With optPBE-vdW, we obtain for YScTe3 (0 1 0) (space group #11) (6.3 Å film) (remark: doubtful: it includes the strain energy of another functional's geometry) a γ_surf of 0.7 J/m². Calculations on InGeO3 (10-10) (space group #162) (9.2 Å film) with DFT-PBEsol yield a γ_surf of 1.0 J/m². With vdW-DF, we obtain for CaNiGa2 (1 1 0) (space group #63) (7.4 Å film) (remark: doubtful: it includes the strain energy of another functional's geometry) a γ_surf of 1.1 J/m². Calculations on the (10-11) surface of Ti2Ni2Zn3 (space group R-3m) (10.7 Å film) with DFT (r2SCAN) yield a γ_surf of 2.1 J/m². Calculations on the (10-10) surface of Sc2Rh3Ga (space group P-3m1) (11.4 Å film) with r2SCAN+SOC (remark: doubtful: it includes the strain energy of another functional's geometry) yield a γ_surf of 2.0 J/m². Calculations on the (010) surface of Rb2CuVS4 (space group Fddd) (16.6 Å film) with MACE-MPA-0 (machine-learned potential) yield a γ_surf of 0.2 J/m². Calculations on TiPtAu (0 0 1) (space group #129) (8.5 Å film) with AM05 (remark: doubtful: it includes the strain energy of another functional's geometry) yield a γ_surf of 2.0 J/m². With DFT (r2SCAN), we obtain for Hf5Fe4Al (1 0 1) (space group #123) (12.2 Å film) (remark: doubtful) a γ_surf of 2.2 J/m². Calculations on V8Ru (1 0 1) (space group #139) (11.2 Å film) with DFT-PBEsol yield a γ_surf of 3.1 J/m². With DFT-PBEsol, we obtain for CuInGa3 (0 1 0) (space group #11) (5.8 Å film) a γ_surf of 0.8 J/m². Calculations on BaPtSi3 (1 0 0) (space group #107) (8.8 Å film) with hybrid DFT (HSE06) (remark: doubtful: it includes the strain energy of another functional's geometry) yield a γ_surf of 0.9 J/m². With hybrid DFT (HSE06), we obtain for the (10-10) surface of La3ZnIn2 (space group P-3m1) (9.4 Å film) (remark: doubtful: it includes the strain energy of another functional's geometry) a γ_surf of 0.9 J/m². With CHGNet 0.3.0+D3(BJ) (machine-learned potential), we obtain for BaSrCdAs2 (1 0 0) (space group #36) (9.0 Å film) a γ_surf of 0.6 J/m². Calculations on Ni2Ga2Al (11-20) (space group #164) (4.0 Å film) with MACE-MPA-0 (machine-learned potential) yield a γ_surf of 1.3 J/m². With DFT-PBEsol, we obtain for the (100) surface of HfTiTa2Ge2 (space group I4mm) (7.6 Å film) a γ_surf of 2.5 J/m². Calculations on YTaGe (1 0 0) (space group #129) (8.0 Å film) with DFT-PBEsol yield a γ_surf of 2.0 J/m². With hybrid DFT (HSE06), we obtain for the (110) surface of Y3Zn2Ga (space group P4/mmm) (9.9 Å film) (remark: doubtful: it includes the strain energy of another functional's geometry) a γ_surf of 1.2 J/m². With r2SCAN+SOC, we obtain for MoPd5 (0 1 0) (space group #65) (5.8 Å film) a γ_surf of 1.5 J/m². With SevenNet-0 (machine-learned potential), we obtain for the (10-10) surface of Sc4RhPd2Ag (space group R-3m) (4.0 Å film) a γ_surf of 1.2 J/m². Calculations on TiAu2 (1 0 1) (space group #139) (15.8 Å film) with r2SCAN+D3(BJ)-ATM yield a γ_surf of 2.2 J/m². Calculations on LiSrZnF6 (11-20) (space group #149) (7.7 Å film) with hybrid DFT (HSE06) (remark: doubtful: it includes the strain energy of another functional's geometry) yield a γ_surf of 0.3 J/m². With DFT (LDA), we obtain for the (11-20) surface of Ni2AgCuIn2 (space group P3m1) (8.7 Å film) a γ_surf of 1.4 J/m². Calculations on the (010) surface of La2AlSi (space group Amm2) (4.5 Å film) with hybrid DFT (HSE06) (remark: doubtful: it includes the strain energy of another functional's geometry) yield a γ_surf of 1.1 J/m². With DFT (r2SCAN), we obtain for Al2B2P3Sb (11-20) (space group #160) (5.5 Å film) a γ_surf of 1.0 J/m².